DFT results

ZrSn₂O₆ [Pca2₁] was studied in r²SCAN, where its D_calc equals 6.49 g/cm³, its E_compound − E_competing phases equals 27 meV/atom and its cohesive energy of the solid equals 5.72 eV/atom.

Within r²SCAN, CaBi₆S₄ [P3̄m1] is found to have a D_calc of 7.09 g/cm³, an E_compound − E_competing phases of 46 meV/atom, a cohesive energy of the solid of 3.10 eV/atom and a N(E_F) of 0.11 per eV per atom.

Within r²SCAN, AlBP2 [I-42d] is found to have a D_calc of 2.64 g/cm³, an E_compound − E_competing phases of 176 meV/atom and a cohesive energy of the solid of 4.58 eV/atom.

Within r²SCAN, CsMgH₃ [P6₃/mmc] is found to have a D_calc of 2.89 g/cm³, an E_compound − E_competing phases of 0 meV/atom and a cohesive energy of the solid of 2.21 eV/atom.